Calculated properties

When a Mo atom (bonded to 2 O and 2 Cl, and to Rh of the surface) of intact adsorbed MoO2Cl2 on bare (111)-oriented rhodium surface (adsorbed at an areal density of 1.01/nm²) is calculated with r2SCAN+rVV10 (remark: at best metastable, as a reacted form is lower), the shortest bond length Mo-O is 1.76 Å, the longest bond length Mo-O is 1.77 Å, the shortest bond length Mo-Cl is 2.31 Å, the longest bond length Mo-Cl is 2.49 Å, the bond length Mo-Rh (to the surface) is 2.63 Å and the height above the adsorbate-free surface's top heavy atom is 2.3 Å.

We ran r2SCAN+rVV10 on one Ne atom in hydrogenated amorphous silicon carbide (a-SiC:H, 42 at.% H, Si40C44H60 cell) (one cell's permeation bottleneck, transition state, inside a 11 Si/11 C ring, center 1.62 Å from the nearest original glass atom position, tightest contact 2.01 Å from Ne to H) (remark: the glass is a bond-switching model) and found that its harmonic wavenumber of the guest with the glass held still (highest mode) is 320 cm-1 and its harmonic wavenumber of the guest with the glass held still (2nd highest mode) is 160 cm-1.

We ran transition-state theory on optB88-vdW//r2SCAN+rVV10 on MoCl5 adsorbed on a full inhibitor layer of pivalic acid (bound by tBuCOOH + OH* → C5H9O2* + H2O; 2.8 per nm²), less one molecule per cell, on a-SiO2 (4.1 OH/nm²) (supercell area 1.45 nm², p_gas = 10 Pa) (remark: not checked against measurements; one patch of a glass that a learned potential made; the slab has a lower form; with estimated vibrations) and found that its log10 of the equilibrium fractional coverage by the intact molecule, ignoring reactions (400 °C) is -4.6.

When the (314) twin boundary in β-Sn is calculated with r2SCAN meta-GGA (remark: r2SCAN puts another bulk phase lower; a lower structure may exist; may depend on the cell's size), the radius of the largest interstitial hole, to the nearest nucleus is 2.67 Å.

We ran scalar-relativistic PBE0 on the isolated neutral As–W diatomic system (lowest-energy electronic solution found, head-on encounter, energy as ECM) (remark: not checked against measurements; lacks spin-orbit coupling, which matters here) and found that its distance of closest approach (at 1 eV) is 1.799 Å, its distance of closest approach (at 3 eV) is 1.734 Å, its distance of closest approach (at 10 eV) is 1.598 Å, its distance of closest approach (at 30 eV) is 1.404 Å and its distance of closest approach (at 100 eV) is 1.138 Å.

We ran r2SCAN meta-GGA on the HfO2/Ge(001) system (interface 1, the upper (001) face of Ge against HfO2) (remark: one small model of the interface; the same calculation in HSE06 missed its lab check) and found that its valence band offset (VBM of Ge less that of amorphous HfO2) is 1.35 eV and its conduction band offset (CBM of amorphous HfO2 less that of Ge) is 2.83 eV.

When the reaction N-H* + Ru(tmm)(CO)3 → N-Ru(CO)3(tmm·H)* (Ru(tmm)(CO)3 = tricarbonyl(trimethylenemethane)ruthenium) at a full inhibitor layer of CF3COOH (bound by CF3COOH + NH2* → C2O2F3* + NH3; 3.4 per nm²) on a-Si3N4 with 4.3 NH2/nm² and 4.3 NH/nm² (1.16 nm² periodic slab model) is calculated with optB88-vdW//r2SCAN+rVV10 (remark: not checked against measurements; its edge-sharing tetrahedra may be unusually reactive; one patch of a glass that a learned potential made; the slab has a lower form), the reaction energy (from the separated reactants to the adsorbed products) is 0.47 eV.

We ran r2SCAN ΔSCF on r2SCAN+rVV10 geometries on a surface Hf atom (bonded to 6 O, and to N of the adsorbate; 1.5 Å below the adsorbate-free surface's top heavy atom) beside the adsorbed product of the step O-H* + O-Hf(NMe2)3* → (O)2Hf(NMe2)2* + HNMe2 (earlier: Hf(NMe2)4 binds at O-H and loses NMe2 as HNMe2) on hydroxylated (-111) face of monoclinic-phase HfO2 bearing 2.3 terminal and 2.3 bridging OH groups per square nanometer (adsorbed at an areal density of 0.76/nm²) (remark: its lab check passed, but had no case like this; its calibration, in a metal, may not carry over; the product may have lower forms; less sure for a transition metal in a compound) and found that its core-level Hf 4f7/2 binding energy (from the vacuum level of the adsorbate-free surface, calibrated to one measured line) is 21.25 eV.

We ran ωB97X-D3(BJ) on gaseous Rh(allyl)⁻ (doublet, anion of: (allyl)rhodium) (remark: more diffuse functions might bind the anion more) and found that its zero-point energy is 1.894 eV.

When a cluster of 3 Ir atoms on the bare ZrN(100) surface (non-reacted adsorption configuration) is calculated with r2SCAN+rVV10 (remark: this method missed its lab check; the program warned about an electronic state), the energy of the heaped or upright form less the flat-lying form is -0.22 eV.

We ran r2SCAN+rVV10 on an unsupported 6-cation-layer ZrO2 (001) slab cleaved from the monoclinic P21/c phase (after in-plane lattice relaxation, areas referred to the as-cut slab, bare surfaces) (remark: not checked against measurements; the film left that phase as it relaxed, and what it became depends on the search) and found that its mean cation Bader charge in cation layer 1 (counted from the surface, mean of both faces) is 2.62 e, its mean cation Bader charge in cation layer 2 (counted from the surface, mean of both faces) is 2.65 e and its mean cation Bader charge in cation layer 3 (counted from the surface, mean of both faces) is 2.66 e.

We ran RPBE//rev-vdW-DF2 on the elementary step HCHO* → HCO* + H* on Si-terminated MoSi2(10-11) (hexagonal phase) and found that its activation barrier from the adsorbed reactant is 1.17 eV and its energy of the transition state relative to the gas-phase reactant is -0.18 eV.